Relaxed structures from a DFT study of a Si vacancy near the interface of pseudomorphic Si0.5Ge0.5 on Si(001)

They can include metastable forms and reference structures, such as a clean host or a free molecule. Learned potentials proposed many of the starting structures, and made any amorphous part.

A periodic cell (Ge60Si179), relaxed in r2SCAN:
239
Lattice="12.174 0 0 0 12.174 0 0 0 33.1968" pbc="T T T"
Ge 7.907 0.601 0.688
Si 11.586 1.824 0.666
Si 3.039 3.029 0.727
Si 6.672 4.272 0.67
Ge 10.342 5.478 0.663
Ge 1.828 6.677 0.713
Si 5.462 7.971 0.688
Ge 9.116 9.168 0.698
Ge 0.624 10.317 0.695
Si 4.263 11.578 0.723
Ge 0.022 0.029 2.109
Si 3.649 1.215 2.112
Ge 7.249 2.459 2.109
Ge 10.993 3.633 2.097
Si 2.409 4.823 2.112
Ge 6.072 6.115 2.055
Ge 9.784 7.323 2.129
Si 1.224 8.504 2.124
Si 4.89 9.769 2.098
Si 8.48 10.969 2.126
Si 1.859 0.621 3.517
Si 5.442 1.799 3.521
Ge 9.125 3.049 3.524
Si 0.621 4.263 3.523
Ge 4.226 5.483 3.503
Ge 7.897 6.737 3.529
Si 11.632 7.887 3.521
Ge 3.053 9.156 3.512
Si 6.681 10.37 3.513
Ge 10.317 11.566 3.511
Si 6.079 0.006 4.906
Ge 1.22 2.434 4.95
Ge 4.86 3.627 4.949
Si 0.02 6.072 4.895
Si 3.644 7.313 4.907
Si 7.285 8.571 4.902
Ge 10.991 9.709 4.912
Si 2.462 11.011 4.911
Ge 9.724 1.221 4.998
Ge 8.496 4.881 4.97
Si 7.849 0.624 6.336
Ge 1.84 6.67 6.322
Ge 5.472 7.912 6.296
Ge 9.121 9.098 6.332
Ge 0.642 10.426 6.344
Si 4.263 11.605 6.285
Si 11.574 1.824 6.389
Si 3.033 3.065 6.372
Si 6.685 4.228 6.361
Ge 10.392 5.486 6.358
Si 7.264 2.423 7.727
Si 10.993 3.638 7.744
Ge 4.85 9.785 7.708
Ge 8.549 10.995 7.736
Si 0.003 0.043 7.8
Ge 3.654 1.225 7.753
Si 2.461 4.861 7.76
Ge 6.083 6.061 7.762
Si 9.72 7.288 7.772
Ge 1.201 8.533 7.751
Ge 9.13 3.022 9.094
Si 7.92 6.701 9.139
Si 1.817 0.632 9.174
Si 5.483 1.873 9.155
Ge 0.631 4.257 9.181
Si 4.247 5.454 9.162
Ge 11.526 7.912 9.203
Ge 3.035 9.162 9.192
Ge 6.697 10.375 9.16
Si 10.377 11.55 9.164
Si 4.836 3.65 10.547
Ge 8.516 4.876 10.533
Ge 6.107 0.071 10.585
Ge 9.738 1.189 10.571
Si 1.266 2.428 10.591
Si 0.044 6.096 10.597
Ge 3.666 7.274 10.596
Ge 7.308 8.506 10.58
Si 10.907 9.754 10.587
Si 2.404 11.01 10.55
Si 7.931 0.625 12.024
Ge 11.605 1.814 11.994
Si 3.057 3.059 11.976
Ge 6.667 4.226 11.97
Ge 10.371 5.497 11.967
Si 1.84 6.662 12.005
Si 5.491 7.893 11.992
Si 9.108 9.179 11.995
Ge 0.589 10.377 11.955
Ge 4.217 11.617 11.966
Si 3.657 1.271 13.373
Si 7.326 2.427 13.396
Ge 10.957 3.66 13.435
Si 2.446 4.856 13.389
Ge 6.057 6.079 13.43
Ge 9.671 7.323 13.403
Ge 1.243 8.523 13.381
Ge 4.889 9.744 13.36
Si 8.548 10.99 13.383
Si 12.167 12.162 13.411
Ge 1.843 0.631 14.77
Ge 5.482 1.841 14.809
Si 9.089 3.064 14.803
Si 0.642 4.282 14.78
Si 4.224 5.459 14.827
Si 7.886 6.621 14.849
Ge 11.543 7.956 14.797
Ge 6.722 10.394 14.806
Si 10.356 11.564 14.77
Ge 3.087 9.147 14.859
Si 6.087 0.027 16.25
Ge 9.73 1.226 16.173
Ge 1.227 2.473 16.213
Si 4.862 3.671 16.227
Ge 12.161 6.08 16.187
Si 3.654 7.273 16.208
Ge 7.317 8.492 16.202
Si 10.97 9.793 16.184
Si 8.46 4.795 16.258
Ge 2.508 11.05 16.309
Si 7.912 0.584 17.602
Si 11.557 1.839 17.575
Si 3.068 3.088 17.621
Si 10.305 5.442 17.564
Si 1.815 6.739 17.565
Si 5.457 7.903 17.579
Si 9.187 9.116 17.553
Si 0.6 10.387 17.578
Si 6.643 4.122 17.702
Si 4.346 11.753 17.766
Si 0.018 0.035 18.927
Si 10.921 3.639 18.925
Si 2.39 4.924 18.912
Si 6.062 6.059 18.935
Si 9.746 7.287 18.913
Si 1.211 8.554 18.921
Si 4.892 9.77 18.935
Si 8.569 10.919 18.904
Si 3.779 1.507 19.221
Si 7.207 2.197 19.158
Si 1.843 0.671 20.292
Si 9.107 2.999 20.294
Si 0.577 4.265 20.277
Si 4.216 5.468 20.277
Si 7.905 6.687 20.263
Si 11.566 7.91 20.274
Si 3.048 9.157 20.27
Si 6.744 10.352 20.27
Si 10.37 11.576 20.283
Si 4.71 3.429 21.346
Si 6.228 0.195 21.366
Si 8.482 4.84 21.615
Si 12.149 6.086 21.636
Si 3.634 7.315 21.627
Si 7.321 8.516 21.631
Si 10.975 9.744 21.628
Si 2.463 11 21.617
Si 9.769 1.213 21.661
Si 1.167 2.45 21.659
Si 6.575 4.133 22.809
Si 4.365 11.69 22.821
Si 3.023 3.054 22.948
Si 7.916 0.604 22.952
Si 11.556 1.831 23.027
Si 10.312 5.467 22.982
Si 1.809 6.706 22.984
Si 5.475 7.916 22.965
Si 9.146 9.127 22.985
Si 0.632 10.367 22.98
Si 6.045 6.011 24.243
Si 4.9 9.813 24.248
Si 3.665 1.23 24.292
Si 7.28 2.431 24.293
Si 2.429 4.878 24.326
Si 9.732 7.295 24.342
Si 1.216 8.538 24.339
Si 8.52 10.953 24.327
Si 0.007 0 24.356
Si 10.936 3.662 24.358
Si 7.876 6.653 25.643
Si 3.07 9.175 25.644
Si 1.849 0.614 25.681
Si 5.473 1.83 25.677
Si 9.097 3.047 25.685
Si 0.605 4.268 25.695
Si 4.257 5.475 25.678
Si 11.561 7.918 25.701
Si 6.69 10.354 25.678
Si 10.341 11.57 25.697
Si 6.081 0.005 27.044
Si 1.225 2.44 27.046
Si 4.868 3.652 27.048
Si 3.663 7.33 27.014
Si 7.281 8.498 27.016
Si 2.443 10.965 27.044
Si 9.724 1.224 27.051
Si 8.505 4.868 27.052
Si 0.002 6.095 27.06
Si 10.945 9.743 27.059
Si 7.9 0.609 28.415
Si 11.565 1.832 28.404
Si 3.045 3.052 28.416
Si 6.687 4.258 28.422
Si 10.34 5.48 28.411
Si 1.838 6.719 28.4
Si 5.471 7.91 28.403
Si 9.106 9.119 28.398
Si 0.611 10.358 28.405
Si 4.261 11.571 28.414
Si 0.007 0.009 29.772
Si 3.649 1.224 29.779
Si 7.295 2.43 29.788
Si 10.958 3.655 29.775
Si 2.444 4.889 29.77
Si 6.074 6.087 29.777
Si 9.723 7.304 29.774
Si 1.22 8.538 29.772
Si 4.867 9.738 29.766
Si 8.508 10.953 29.771
Si 9.13 3.04 31.139
Si 0.62 4.266 31.132
Si 7.895 6.699 31.143
Si 11.558 7.923 31.123
Si 3.048 9.139 31.141
Si 6.681 10.35 31.138
Si 10.349 11.57 31.123
Si 1.832 0.612 31.152
Si 5.463 1.832 31.155
Si 4.258 5.487 31.157
Si 9.763 1.22 32.502
Si 1.234 2.444 32.516
Si 4.844 3.653 32.529
Si 8.484 4.858 32.493
Si 0.003 6.097 32.472
Si 3.665 7.325 32.513
Si 7.277 8.526 32.504
Si 10.954 9.75 32.483
Si 2.469 10.964 32.517
Si 6.054 12.168 32.506

A periodic cell (Ge60Si179), relaxed in r2SCAN:
239
Lattice="12.174 0 0 0 12.174 0 0 0 33.1968" pbc="T T T"
Ge 7.914 0.598 0.692
Si 11.596 1.819 0.669
Si 3.052 3.032 0.716
Si 6.679 4.271 0.671
Ge 10.348 5.473 0.664
Ge 1.838 6.674 0.704
Si 5.471 7.968 0.684
Ge 9.121 9.162 0.701
Ge 0.629 10.306 0.685
Si 4.27 11.576 0.719
Ge 0.028 0.018 2.104
Si 3.658 1.216 2.104
Ge 7.255 2.457 2.109
Ge 11.001 3.629 2.097
Si 2.417 4.821 2.106
Ge 6.078 6.114 2.055
Ge 9.79 7.317 2.131
Si 1.233 8.499 2.118
Si 4.896 9.767 2.094
Si 8.485 10.963 2.127
Si 1.867 0.617 3.509
Si 5.448 1.796 3.519
Ge 9.132 3.045 3.524
Si 0.63 4.261 3.519
Ge 4.231 5.479 3.501
Ge 7.903 6.732 3.53
Si 11.641 7.883 3.519
Ge 3.06 9.152 3.508
Si 6.685 10.366 3.513
Ge 10.324 11.559 3.509
Si 6.083 0.002 4.905
Ge 1.226 2.429 4.943
Ge 4.864 3.622 4.947
Si 0.028 6.068 4.892
Si 3.65 7.309 4.905
Si 7.289 8.566 4.902
Ge 10.998 9.704 4.911
Si 2.47 11.008 4.906
Ge 9.729 1.214 4.995
Ge 8.5 4.875 4.97
Si 7.853 0.62 6.335
Ge 1.847 6.663 6.319
Ge 5.476 7.907 6.297
Ge 9.126 9.094 6.33
Ge 0.65 10.423 6.341
Si 4.269 11.6 6.285
Si 11.58 1.819 6.381
Si 3.038 3.057 6.371
Si 6.688 4.223 6.361
Ge 10.398 5.481 6.354
Si 7.266 2.418 7.728
Si 10.996 3.63 7.736
Ge 1.208 8.527 7.747
Ge 4.854 9.78 7.71
Ge 8.553 10.991 7.733
Si 0.013 0.043 7.795
Ge 3.659 1.217 7.756
Si 2.466 4.853 7.758
Ge 6.085 6.055 7.763
Si 9.725 7.283 7.767
Ge 9.133 3.019 9.09
Si 7.925 6.696 9.135
Si 1.823 0.623 9.18
Si 5.486 1.868 9.159
Ge 0.633 4.242 9.172
Si 4.248 5.447 9.165
Ge 11.533 7.905 9.194
Ge 3.038 9.155 9.194
Ge 6.702 10.371 9.161
Si 10.386 11.55 9.153
Ge 8.521 4.874 10.531
Ge 6.11 0.065 10.589
Ge 9.743 1.185 10.565
Si 1.272 2.423 10.594
Si 4.838 3.645 10.554
Si 0.041 6.08 10.582
Ge 3.663 7.267 10.6
Ge 7.316 8.5 10.577
Si 10.92 9.755 10.57
Si 2.404 10.998 10.558
Si 7.939 0.622 12.021
Ge 11.609 1.806 11.989
Si 3.059 3.058 11.988
Ge 6.674 4.225 11.971
Ge 10.376 5.493 11.965
Si 1.826 6.64 11.995
Si 5.496 7.888 11.987
Si 9.127 9.184 11.974
Ge 0.588 10.36 11.964
Ge 4.218 11.609 11.971
Si 3.652 1.263 13.38
Si 7.338 2.426 13.393
Ge 10.964 3.654 13.429
Si 2.448 4.859 13.404
Ge 6.069 6.082 13.432
Ge 9.692 7.342 13.385
Ge 1.212 8.478 13.38
Ge 4.89 9.732 13.359
Si 8.562 10.983 13.372
Si 12.163 12.153 13.412
Ge 1.832 0.618 14.774
Ge 5.49 1.836 14.798
Si 9.104 3.062 14.799
Si 0.639 4.273 14.789
Si 4.238 5.468 14.836
Si 7.913 6.667 14.82
Ge 11.528 7.935 14.846
Ge 3.069 9.083 14.818
Ge 6.738 10.386 14.789
Si 10.356 11.558 14.78
Si 6.096 0.011 16.22
Ge 9.721 1.216 16.185
Ge 1.216 2.466 16.225
Si 4.88 3.672 16.209
Si 8.517 4.858 16.195
Ge 12.166 6.044 16.241
Si 3.681 7.279 16.241
Ge 7.322 8.505 16.218
Si 10.936 9.789 16.221
Ge 2.452 10.954 16.233
Si 7.894 0.604 17.606
Si 11.544 1.825 17.61
Si 3.084 3.059 17.595
Si 6.706 4.266 17.581
Si 10.302 5.404 17.631
Si 1.851 6.698 17.587
Si 5.483 7.95 17.635
Si 9.148 9.148 17.614
Si 0.582 10.356 17.596
Si 4.305 11.581 17.609
Si 2.426 4.871 18.942
Si 6.093 6.096 18.944
Si 9.752 7.29 18.937
Si 1.241 8.527 18.927
Si 12.167 0.008 18.959
Si 3.668 1.225 18.953
Si 7.3 2.433 18.974
Si 10.887 3.567 19.042
Si 4.931 9.814 19.029
Si 8.522 10.971 18.988
Si 1.831 0.615 20.288
Si 5.469 1.862 20.338
Si 0.593 4.236 20.297
Si 4.241 5.515 20.286
Si 7.921 6.699 20.301
Si 11.605 7.87 20.276
Si 3.06 9.164 20.297
Si 10.36 11.543 20.342
Si 9.069 2.874 20.477
Si 6.749 10.506 20.469
Si 1.197 2.417 21.648
Si 4.822 3.703 21.639
Si 11.014 9.69 21.623
Si 2.458 10.983 21.647
Si 8.501 4.843 21.664
Si 0.008 6.063 21.654
Si 3.657 7.333 21.65
Si 7.336 8.552 21.666
Si 6.183 0.264 21.913
Si 9.634 0.943 21.942
Si 11.557 1.778 23.023
Si 3.016 3.047 23.009
Si 6.652 4.255 23
Si 10.342 5.464 22.999
Si 1.834 6.699 23.002
Si 5.494 7.932 22.999
Si 9.19 9.143 22.993
Si 0.639 10.351 23.005
Si 4.273 11.62 23.018
Si 7.16 2.23 24.086
Si 8.694 11.178 24.071
Si 10.928 3.619 24.347
Si 4.91 9.781 24.34
Si 3.614 1.232 24.386
Si 2.415 4.871 24.363
Si 6.075 6.095 24.361
Si 9.763 7.303 24.359
Si 1.247 8.529 24.36
Si 0.05 12.167 24.388
Si 9.024 2.919 25.546
Si 6.819 10.484 25.531
Si 5.47 1.835 25.674
Si 0.582 4.253 25.712
Si 4.249 5.485 25.713
Si 7.921 6.697 25.694
Si 11.588 7.912 25.714
Si 3.082 9.15 25.706
Si 10.37 11.564 25.679
Si 1.833 0.615 25.755
Si 6.112 0.01 27.015
Si 9.727 1.213 27.025
Si 8.492 4.796 26.978
Si 7.347 8.603 26.967
Si 1.208 2.446 27.085
Si 4.875 3.658 27.054
Si 0.001 6.081 27.073
Si 3.659 7.319 27.065
Si 10.963 9.739 27.057
Si 2.457 10.957 27.08
Si 7.915 0.61 28.406
Si 11.546 1.832 28.414
Si 3.052 3.048 28.423
Si 6.702 4.254 28.41
Si 10.321 5.437 28.377
Si 1.833 6.703 28.429
Si 5.516 7.955 28.363
Si 9.132 9.14 28.407
Si 0.617 10.357 28.419
Si 4.297 11.566 28.407
Si 6.104 6.11 29.742
Si 9.718 7.282 29.745
Si 0.007 0.009 29.776
Si 3.668 1.217 29.773
Si 7.306 2.429 29.783
Si 10.953 3.651 29.783
Si 2.452 4.878 29.785
Si 1.218 8.533 29.783
Si 4.887 9.739 29.766
Si 8.524 10.965 29.779
Si 1.844 0.608 31.143
Si 9.131 3.037 31.146
Si 0.623 4.256 31.136
Si 4.283 5.498 31.136
Si 7.905 6.698 31.137
Si 11.551 7.905 31.112
Si 3.059 9.137 31.135
Si 6.696 10.352 31.141
Si 10.357 11.572 31.135
Si 5.476 1.832 31.152
Si 9.77 1.22 32.51
Si 1.243 2.436 32.514
Si 4.86 3.661 32.517
Si 8.489 4.858 32.493
Si 0.007 6.091 32.471
Si 3.678 7.323 32.505
Si 7.287 8.524 32.502
Si 10.953 9.736 32.477
Si 2.477 10.96 32.51
Si 6.064 12.168 32.506

A periodic cell (Ge60Si179), relaxed in r2SCAN:
239
Lattice="12.174 0 0 0 12.174 0 0 0 33.1968" pbc="T T T"
Ge 7.901 0.598 0.707
Si 11.583 1.82 0.691
Si 3.037 3.023 0.742
Si 6.67 4.267 0.684
Ge 10.339 5.471 0.688
Ge 1.826 6.669 0.728
Si 5.461 7.963 0.699
Ge 9.111 9.16 0.717
Ge 0.623 10.308 0.716
Si 4.262 11.571 0.736
Ge 0.019 0.02 2.123
Si 3.646 1.207 2.121
Ge 7.242 2.454 2.122
Ge 10.989 3.627 2.116
Si 2.408 4.816 2.124
Ge 6.069 6.109 2.066
Ge 9.78 7.318 2.146
Si 1.224 8.495 2.138
Si 4.888 9.762 2.106
Si 8.475 10.962 2.137
Si 1.857 0.614 3.524
Si 5.437 1.793 3.527
Ge 9.119 3.042 3.533
Si 0.621 4.258 3.532
Ge 4.224 5.476 3.51
Ge 7.893 6.729 3.538
Si 11.631 7.881 3.53
Ge 3.053 9.148 3.519
Si 6.676 10.363 3.52
Ge 10.312 11.557 3.518
Si 6.073 -0.001 4.908
Si 0.018 6.066 4.899
Si 3.642 7.306 4.91
Si 7.279 8.564 4.905
Ge 10.987 9.702 4.915
Si 2.461 11.004 4.913
Ge 9.717 1.211 4.999
Ge 1.218 2.427 4.951
Ge 4.855 3.62 4.951
Ge 8.49 4.873 4.973
Si 7.843 0.617 6.334
Ge 1.839 6.662 6.319
Ge 5.468 7.905 6.297
Ge 9.115 9.092 6.329
Ge 0.639 10.419 6.34
Si 4.26 11.597 6.285
Si 11.569 1.816 6.38
Si 3.03 3.056 6.371
Si 6.679 4.22 6.36
Ge 10.387 5.478 6.354
Si 7.256 2.415 7.722
Si 10.985 3.626 7.73
Ge 1.199 8.525 7.741
Ge 4.847 9.779 7.706
Ge 8.544 10.99 7.728
Si 0.002 0.039 7.788
Ge 3.651 1.216 7.75
Si 2.458 4.851 7.752
Ge 6.076 6.053 7.757
Si 9.714 7.281 7.761
Ge 9.123 3.016 9.081
Si 7.915 6.695 9.125
Si 10.375 11.55 9.144
Si 1.813 0.62 9.164
Si 5.478 1.865 9.15
Ge 0.623 4.239 9.159
Si 4.24 5.444 9.154
Ge 11.522 7.905 9.181
Ge 3.03 9.154 9.182
Ge 6.695 10.371 9.153
Si 4.829 3.642 10.539
Ge 8.509 4.872 10.515
Si 2.399 10.999 10.54
Ge 6.102 0.064 10.579
Ge 9.732 1.184 10.552
Si 1.258 2.417 10.573
Si 0.031 6.078 10.559
Ge 3.657 7.265 10.582
Ge 7.31 8.5 10.565
Si 10.912 9.754 10.554
Ge 10.367 5.492 11.938
Ge 0.581 10.366 11.937
Si 7.931 0.621 12.009
Ge 11.597 1.808 11.971
Si 3.045 3.048 11.958
Ge 6.664 4.222 11.953
Si 1.816 6.639 11.964
Si 5.489 7.886 11.965
Si 9.122 9.183 11.958
Ge 4.211 11.604 11.955
Ge 1.21 8.484 13.339
Ge 4.882 9.726 13.339
Si 3.643 1.261 13.355
Si 7.331 2.426 13.378
Ge 10.95 3.66 13.405
Si 2.425 4.849 13.359
Ge 6.06 6.081 13.405
Ge 9.692 7.337 13.358
Si 8.555 10.981 13.355
Si 12.153 12.155 13.385
Ge 1.82 0.623 14.742
Ge 5.48 1.834 14.773
Si 9.098 3.067 14.781
Si 0.623 4.284 14.757
Si 4.211 5.453 14.776
Si 7.914 6.657 14.784
Ge 11.536 7.944 14.804
Ge 3.056 9.077 14.788
Ge 6.732 10.373 14.766
Si 10.351 11.558 14.756
Si 6.083 0.002 16.186
Ge 9.729 1.221 16.158
Ge 1.206 2.479 16.183
Si 4.866 3.682 16.164
Si 8.516 4.864 16.179
Ge 0.002 6.073 16.207
Si 3.646 7.241 16.183
Ge 7.321 8.483 16.181
Si 10.931 9.784 16.186
Ge 2.434 10.954 16.192
Si 3.066 3.089 17.543
Si 6.685 4.265 17.542
Si 5.459 7.86 17.538
Si 7.892 0.599 17.558
Si 11.554 1.837 17.583
Si 10.318 5.459 17.587
Si 1.846 6.703 17.59
Si 9.146 9.137 17.577
Si 0.571 10.357 17.564
Si 4.284 11.57 17.561
Si 12.164 0.003 18.931
Si 3.645 1.254 18.871
Si 7.289 2.428 18.907
Si 6.083 6.07 18.938
Si 9.741 7.311 18.944
Si 1.212 8.543 18.922
Si 4.878 9.698 18.867
Si 8.51 10.962 18.928
Si 10.94 3.641 18.959
Si 2.443 4.879 18.951
Si 1.857 0.602 20.255
Si 5.448 1.815 20.262
Si 9.092 3.033 20.3
Si 0.617 4.241 20.307
Si 4.264 5.476 20.326
Si 7.897 6.717 20.303
Si 11.585 7.913 20.3
Si 3.067 9.155 20.26
Si 6.658 10.349 20.26
Si 10.337 11.569 20.297
Si 2.778 11.069 21.597
Si 5.737 12.067 21.59
Si 9.613 1.177 21.66
Si 1.206 2.381 21.654
Si 4.844 3.613 21.663
Si 8.497 4.877 21.653
Si 0.016 6.078 21.658
Si 3.672 7.346 21.654
Si 7.306 8.571 21.658
Si 11.062 9.777 21.653
Si 7.676 0.556 22.969
Si 11.508 1.781 22.996
Si 3.09 2.808 23.039
Si 6.649 4.315 23.015
Si 10.343 5.476 23.004
Si 1.868 6.643 23.01
Si 5.42 8.147 23.04
Si 9.176 9.172 22.999
Si 0.83 10.396 22.964
Si 2.472 4.75 24.349
Si 1.261 8.514 24.349
Si 3.762 0.86 24.41
Si 7.25 2.44 24.353
Si 10.947 3.632 24.353
Si 6.04 6.205 24.352
Si 9.739 7.32 24.353
Si 4.746 10.095 24.412
Si 8.476 10.979 24.354
Si 0.03 12.147 24.351
Si 1.839 0.576 25.743
Si 5.468 1.791 25.747
Si 9.11 3.025 25.701
Si 0.613 4.241 25.707
Si 4.256 5.475 25.713
Si 7.9 6.715 25.71
Si 11.577 7.927 25.7
Si 3.043 9.161 25.747
Si 6.668 10.377 25.747
Si 10.34 11.563 25.694
Si 6.114 0.011 27.137
Si 9.745 1.213 27.074
Si 1.23 2.432 27.081
Si 4.862 3.647 27.081
Si 8.507 4.864 27.057
Si 0.005 6.088 27.058
Si 3.647 7.302 27.077
Si 7.281 8.524 27.084
Si 10.939 9.741 27.072
Si 2.396 10.943 27.134
Si 11.572 1.823 28.436
Si 3.043 3.05 28.449
Si 6.695 4.248 28.438
Si 10.342 5.475 28.415
Si 1.817 6.703 28.438
Si 5.466 7.899 28.443
Si 9.114 9.133 28.439
Si 7.938 0.612 28.473
Si 0.572 10.345 28.469
Si 4.254 11.564 28.454
Si 12.169 0.007 29.819
Si 3.648 1.219 29.811
Si 7.306 2.435 29.82
Si 10.957 3.655 29.792
Si 2.433 4.879 29.804
Si 6.076 6.072 29.802
Si 9.724 7.295 29.79
Si 1.201 8.521 29.811
Si 4.861 9.729 29.8
Si 8.525 10.954 29.822
Si 1.83 0.607 31.18
Si 5.467 1.828 31.175
Si 9.137 3.044 31.167
Si 0.612 4.256 31.159
Si 4.255 5.478 31.177
Si 7.897 6.69 31.16
Si 11.546 7.908 31.156
Si 3.038 9.129 31.166
Si 6.681 10.344 31.162
Si 10.351 11.571 31.175
Si 9.759 1.224 32.534
Si 1.228 2.437 32.54
Si 4.842 3.647 32.547
Si 8.486 4.857 32.517
Si 12.171 6.085 32.499
Si 3.663 7.316 32.531
Si 7.277 8.518 32.52
Si 10.953 9.739 32.513
Si 2.465 10.956 32.538
Si 6.053 12.163 32.524
